Al(CH3)ClF on the Al/Rh-terminated (110) surface of RhAl was studied in rev-vdW-DF2 (remark: some starts fell apart, so it may be short-lived), where its Al–Cl bond length in the adsorbate equals 2.30 angstrom and its Al–F bond length in the adsorbate equals 1.84 angstrom.
Al(C2H5)Cl adsorbed on Al/Sc-terminated Al3Sc(111) was studied in rev-vdW-DF2, where its Al–Cl bond length in the adsorbate equals 2.29 angstrom.
Al(CH3CH(CH2)CH3)2Cl adsorbed on Al-terminated RuAl(100) was studied in rev-vdW-DF2, where its Al–Cl bond length in the adsorbate equals 2.38 angstrom.